With GGA-PBEsol, we obtain for K2MgSnS4 in I-42m a hole effective mass mh* harmonically averaged over directions of 1.004 m_0, a VRH shear modulus G of 15.50 GPa, an E_VRH of 38.93 GPa, an elastic stiffness coefficient c11 of 49.55 GPa, an elastic stiffness coefficient c12 of 10.62 GPa and an elastic stiffness coefficient c13 of 8.76 GPa.